First-principles data

Co₄Pt₃Mn₂ (C2/m, #12)
functional: PBEsol
total magnetic moment per atom: 1.48 μB per atom

UCoAl (P-62m, #189)
functional: PBEsol
total magnetic moment per atom: 0.32 μB per atom